Within PBEsol on HSE06 geometries, the P-Cd pair (PN–CdGa) in wurtzite gallium nitride (charge 0, spin 1/2, about Cs symmetry, nucleus: Ga with 3 N at 1.92 to 1.93 Å and 1 P at 2.23 Å, 2.23 Å from the atom with the most spin) (remark: the isotropic part lacks core polarization) is found to have a ⁶⁹Ga isotropic hyperfine coupling of -35.0 MHz and an anisotropic part (A∥ − a_iso)/2 of the ⁶⁹Ga hyperfine interaction of 1.55 MHz.